Within a dielectric-dependent hybrid + spin-orbit coupling, the interface of β-(AlxGa1−x)2O3 (x = 0.625) with β-AlGaO3 grown on β-Al0.75Ga1.25O3(−201) (remark: this method failed a lab check: barrier for holes) is found to have a valence band offset Ev(β-Al1.25Ga0.75O3) − Ev(β-AlGaO3) of -0.090 eV.
the interface of β-AlInxGa1−xO3 (x = 0.25) with β-(AlxIn1−x)2O3 (x = 0.75) grown on β-Al0.25Ga1.75O3(−201) was studied in a dielectric-dependent hybrid + spin-orbit coupling (remark: this method failed a lab check: barrier for holes), where its valence band offset Ev(β-AlIn0.25Ga0.75O3) − Ev(β-Al1.5In0.5O3) equals -0.030 eV.
Within HSE06 + spin-orbit coupling, InAs0.375P0.3125Sb0.3125/InAs0.25P0.375Sb0.375 on GaSb(001) is found to have a valence band offset Ev(InAs0.375P0.3125Sb0.3125) − Ev(InAs0.25P0.375Sb0.375) of -0.062 eV and a computed band gap Eg of InAs0.25P0.375Sb0.375 of 0.332 eV.
the interface of β-(InxGa1−x)2O3 (x = 0.125) with β-(AlxGa1−x)2O3 (x = 0.125) grown on β-In0.25Ga1.75O3(010) was studied in a dielectric-dependent hybrid + spin-orbit coupling (remark: this method failed a lab check: barrier for holes), where its valence band offset Ev(β-In0.25Ga1.75O3) − Ev(β-Al0.25Ga1.75O3) equals -0.104 eV.
Within a dielectric-dependent hybrid + spin-orbit coupling, Ca0.5Pb0.5Zr0.25Ge0.75O3/AgNbO3 on Ca0.5Pb0.5Zr0.25Ge0.75O3(001) is found to have a valence band offset Ev(Ca0.5Pb0.5Zr0.25Ge0.75O3) − Ev(AgNbO3) of 0.070 eV, a computed band gap Eg of Ca0.5Pb0.5Zr0.25Ge0.75O3 of 3.628 eV and a computed band gap Eg of AgNbO3 of 2.027 eV.
Within a dielectric-dependent hybrid + spin-orbit coupling, the interface of CaTiO3 with LaGaO3 grown on LaAlO3(001) is found to have a valence band offset Ev(CaTiO3) − Ev(LaGaO3) of -0.027 eV, a computed band gap Eg of CaTiO3 of 3.935 eV and a computed band gap Eg of LaGaO3 of 5.348 eV.
Within a dielectric-dependent hybrid + spin-orbit coupling, β-Al0.25In0.25Ga1.5O3/β-Al0.5Ga1.5O3 on β-Al0.5Ga1.5O3(−201) (remark: this method failed a lab check: barrier for holes) is found to have a valence band offset Ev(β-Al0.25In0.25Ga1.5O3) − Ev(β-Al0.5Ga1.5O3) of 0.142 eV.
In0.4375Al0.25Ga0.3125P/Ge on GaAs(110) was studied in HSE06 + spin-orbit coupling, where its valence band offset Ev(In0.4375Al0.25Ga0.3125P) − Ev(Ge) equals -1.162 eV, its computed band gap Eg of In0.4375Al0.25Ga0.3125P equals 2.205 eV and its computed band gap Eg of Ge equals 0.711 eV.
Within a dielectric-dependent hybrid + spin-orbit coupling, the interface of β-Al1.25In0.5Ga0.25O3 with β-(AlxGa1−x)2O3 (x = 0.25) grown on β-Al0.5Ga1.5O3(001) (remark: this method failed a lab check: barrier for holes) is found to have a valence band offset Ev(β-Al1.25In0.5Ga0.25O3) − Ev(β-Al0.5Ga1.5O3) of -0.016 eV.
Within HSE06 + spin-orbit coupling, the interface of AlxGa1−xN (x = 0.5625) with AlxGa1−xN (x = 0.125) grown on GaN(0001) (remark: this method failed a lab check: barrier for holes) is found to have a valence band offset Ev(Al0.5625Ga0.4375N) − Ev(Al0.125Ga0.875N) of -0.233 eV.
Within a dielectric-dependent hybrid + spin-orbit coupling, the interface of KxNa1−xNbO3 (x = 0.5) with PbTiO3 grown on SrTiO3(001) is found to have a valence band offset Ev(K0.5Na0.5NbO3) − Ev(PbTiO3) of -1.116 eV, a computed band gap Eg of K0.5Na0.5NbO3 of 3.110 eV and a computed band gap Eg of PbTiO3 of 2.410 eV.
Within a dielectric-dependent hybrid + spin-orbit coupling, the interface of KTaO3 with Sr0.5Pb0.5Hf0.75Ge0.25O3 grown on KTaO3(001) is found to have a valence band offset Ev(KTaO3) − Ev(Sr0.5Pb0.5Hf0.75Ge0.25O3) of -0.965 eV, a computed band gap Eg of KTaO3 of 3.775 eV and a computed band gap Eg of Sr0.5Pb0.5Hf0.75Ge0.25O3 of 4.164 eV.
Within a dielectric-dependent hybrid + spin-orbit coupling, the interface of β-(AlxGa1−x)2O3 (x = 0.25) with β-(AlxGa1−x)2O3 (x = 0.625) grown on β-Ga2O3(010) (remark: this method failed a lab check: barrier for holes) is found to have a valence band offset Ev(β-Al0.5Ga1.5O3) − Ev(β-Al1.25Ga0.75O3) of 0.132 eV.
Within HSE06 + spin-orbit coupling, Ge/In0.3125Ga0.6875P on Ge(110) is found to have a valence band offset Ev(Ge) − Ev(In0.3125Ga0.6875P) of 0.965 eV, a computed band gap Eg of Ge of 0.716 eV and a computed band gap Eg of In0.3125Ga0.6875P of 1.926 eV.
Within a dielectric-dependent hybrid + spin-orbit coupling, YAl0.5Sc0.5O3/K0.5Na0.5TaO3 on SrTiO3(001) is found to have a valence band offset Ev(YAl0.5Sc0.5O3) − Ev(K0.5Na0.5TaO3) of 0.085 eV, a computed band gap Eg of YAl0.5Sc0.5O3 of 6.756 eV and a computed band gap Eg of K0.5Na0.5TaO3 of 4.009 eV.
Within a dielectric-dependent hybrid + spin-orbit coupling, the interface of AgTaO3 with BiScO3 grown on NdScO3(001) is found to have a valence band offset Ev(AgTaO3) − Ev(BiScO3) of -0.077 eV, a computed band gap Eg of AgTaO3 of 3.193 eV and a computed band gap Eg of BiScO3 of 3.494 eV.
the interface of PbHfxSn1−xO3 (x = 0.75) with SrxCa1−xHfO3 (x = 0.5) grown on Sr0.5Ca0.5HfO3(001) was studied in a dielectric-dependent hybrid + spin-orbit coupling, where its valence band offset Ev(PbHf0.75Sn0.25O3) − Ev(Sr0.5Ca0.5HfO3) equals 1.051 eV, its computed band gap Eg of PbHf0.75Sn0.25O3 equals 3.102 eV and its computed band gap Eg of Sr0.5Ca0.5HfO3 equals 6.492 eV.
Within a dielectric-dependent hybrid + spin-orbit coupling, PbSnO3/SrZr0.75Hf0.25O3 on KTaO3(001) is found to have a valence band offset Ev(PbSnO3) − Ev(SrZr0.75Hf0.25O3) of 0.918 eV, a computed band gap Eg of PbSnO3 of 3.183 eV and a computed band gap Eg of SrZr0.75Hf0.25O3 of 5.964 eV.
Within a dielectric-dependent hybrid + spin-orbit coupling, the interface of Sr0.5Pb0.5Zr0.25Ti0.75O3 with CaZrxSn1−xO3 (x = 0.25) grown on Sr0.5Pb0.5Zr0.25Ti0.75O3(001) is found to have a valence band offset Ev(Sr0.5Pb0.5Zr0.25Ti0.75O3) − Ev(CaZr0.25Sn0.75O3) of 1.813 eV, a computed band gap Eg of Sr0.5Pb0.5Zr0.25Ti0.75O3 of 2.643 eV and a computed band gap Eg of CaZr0.25Sn0.75O3 of 5.751 eV.
Within a dielectric-dependent hybrid + spin-orbit coupling, La0.5Y0.5GaO3/NaNbO3 on NaNbO3(001) is found to have a valence band offset Ev(La0.5Y0.5GaO3) − Ev(NaNbO3) of 0.031 eV, a computed band gap Eg of La0.5Y0.5GaO3 of 5.999 eV and a computed band gap Eg of NaNbO3 of 3.531 eV.
Within a dielectric-dependent hybrid + spin-orbit coupling, the interface of PbTiO3 with SrSnO3 grown on PbTiO3(001) is found to have a valence band offset Ev(PbTiO3) − Ev(SrSnO3) of 1.858 eV, a computed band gap Eg of PbTiO3 of 2.467 eV and a computed band gap Eg of SrSnO3 of 4.632 eV.
BaTiO3/SrSn0.5Ti0.5O3 on SrSn0.5Ti0.5O3(001) was studied in a dielectric-dependent hybrid + spin-orbit coupling, where its valence band offset Ev(BaTiO3) − Ev(SrSn0.5Ti0.5O3) equals 0.607 eV, its computed band gap Eg of BaTiO3 equals 3.199 eV and its computed band gap Eg of SrSn0.5Ti0.5O3 equals 5.251 eV.
Within a dielectric-dependent hybrid + spin-orbit coupling, PbSnO3/KTa0.25Nb0.75O3 on PbSnO3(001) is found to have a valence band offset Ev(PbSnO3) − Ev(KTa0.25Nb0.75O3) of 0.330 eV, a computed band gap Eg of PbSnO3 of 3.003 eV and a computed band gap Eg of KTa0.25Nb0.75O3 of 2.870 eV.
Within HSE06 + spin-orbit coupling, the interface of Hg0.3125Mg0.6875S0.625Te0.375 with AlxGa1−xSb (x = 0.375) grown on GaSb(110) is found to have a valence band offset Ev(Hg0.3125Mg0.6875S0.625Te0.375) − Ev(Al0.375Ga0.625Sb) of -1.269 eV, a computed band gap Eg of Hg0.3125Mg0.6875S0.625Te0.375 of 1.511 eV and a computed band gap Eg of Al0.375Ga0.625Sb of 1.047 eV.